1. Cu2SiS3 (Cmc21), Mn on Cu's site, in the growth that favours it most: r²SCAN with HSE06 band edges (remark: further charges may be stable) formation energy at the VBM for charge state +1 -0.10 eV
2. CaCuN (P4$_{2}$/mmc), antisite Ca on the Cu sublattice (Ca$_{Cu}$), in the growth regime where the defect forms most readily: r²SCAN with HSE06 band edges (remark: further charges may be stable) formation energy at the VBM for charge state +1 0.54 eV
3. MgGa$_{4}$O$_{7}$ (C2/c), Ga interstitial (Ga$_{i}$), in the growth regime where the defect forms most readily: r²SCAN with HSE06 band edges (remark: further charges may be stable) formation energy at the VBM for charge state +3 -7.88 eV, formation energy at the VBM for charge state +1 -1.34 eV
4. BaZn3Sn4O12 (Im-3), Sn on Zn's site, in the growth that favours it most: r²SCAN with HSE06 band edges (remark: further charges may be stable) formation energy at the VBM for charge state 0 0.53 eV
5. half-Heusler ScNiBi (F$\bar{4}$3m), N incorporated on the Bi sublattice (N$_{Bi}$), in the growth regime where the defect forms most readily: r²SCAN with HSE06 band edges (remark: further charges may be stable) formation energy at the VBM for charge state -1 5.45 eV, formation energy at the VBM for charge state -2 5.51 eV, formation energy at the VBM for charge state -4 6.06 eV
6. AlVO$_{4}$ (aluminium orthovanadate) (I$\bar{4}$), antisite vanadium on the Al sublattice, in the growth regime where the defect forms most readily: r²SCAN with HSE06 band edges (remark: further charges may be stable) formation energy at the VBM for charge state +2 -3.77 eV, formation energy at the VBM for charge state +1 -2.00 eV, formation energy at the VBM for charge state 0 0.89 eV
7. Mg2HfO4 (C2/m), Al on Hf's site, in the growth that favours it most: r²SCAN with HSE06 band edges (remark: further charges may be stable) formation energy at the VBM for charge state 0 2.17 eV, formation energy at the VBM for charge state -1 3.75 eV
8. cubic barium zirconium oxide, Nb incorporated on the Zr sublattice (Nb$_{Zr}$), in the growth regime where the defect forms most readily: r²SCAN with HSE06 band edges (remark: further charges may be stable) formation energy at the VBM for charge state +1 -3.74 eV, formation energy at the VBM for charge state 0 0.09 eV, formation energy at the VBM for charge state -1 4.88 eV, formation energy at the VBM for charge state -2 9.52 eV
9. PoO$_{2}$ (polonium(IV) oxide) (Fm$\bar{3}$m), Cl incorporated on the O sublattice (Cl$_{O}$), in the growth regime where the defect forms most readily: r²SCAN with HSE06 band edges (remark: further charges may be stable) formation energy at the VBM for charge state +1 0.41 eV
10. Nb$_{2}$O$_{2}$(SO$_{4}$)$_{3}$ (Pna2$_{1}$), Nb interstitial (Nb$_{i}$), in the growth regime where the defect forms most readily: r²SCAN with HSE06 band edges (remark: further charges may be stable) formation energy at the VBM for charge state +3 -5.46 eV, formation energy at the VBM for charge state +2 -2.66 eV, formation energy at the VBM for charge state +1 1.50 eV, formation energy at the VBM for charge state 0 5.22 eV
11. monoclinic HfO2 (P21/c), interstitial K, in the growth that favours it most: r²SCAN with HSE06 band edges (remark: further charges may be stable) formation energy at the VBM for charge state +1 1.63 eV, formation energy at the VBM for charge state 0 6.55 eV
12. Ca$_{2}$Al$_{2}$Hf$_{2}$O$_{9}$ (Pbcn), Sc incorporated on the Hf sublattice (Sc$_{Hf}$), in the growth regime where the defect forms most readily: r²SCAN with HSE06 band edges formation energy at the VBM for charge state 0 1.23 eV, formation energy at the VBM for charge state -1 2.75 eV
13. InGaN$_{2}$ (I$\bar{4}$2d), N interstitial (N$_{i}$), host decomposition products as atomic reservoirs: r²SCAN with HSE06 band edges (remark: further charges may be stable) formation energy at the VBM for charge state +3 1.62 eV
14. Y4Hf3O12 (P-1), N on O's site, site 2i at 0.48 0.12 0.41, in the growth that favours it most: r²SCAN with HSE06 band edges formation energy at the VBM for charge state 0 2.17 eV
15. Cd$_{2}$OSe (I$\bar{4}$2d), Co incorporated on the Cd sublattice (Co$_{Cd}$), in the growth regime where the defect forms most readily: r²SCAN with HSE06 band edges formation energy at the VBM for charge state +2 0.43 eV, formation energy at the VBM for charge state +1 -0.03 eV, formation energy at the VBM for charge state 0 0.64 eV
16. Ba$_{2}$NdSbO$_{6}$ (R$\bar{3}$), Nd vacancy defect (Vac$_{Nd}$), in the growth regime where the defect forms most readily: r²SCAN with HSE06 band edges formation energy at the VBM for charge state +3 1.11 eV, formation energy at the VBM for charge state +2 1.80 eV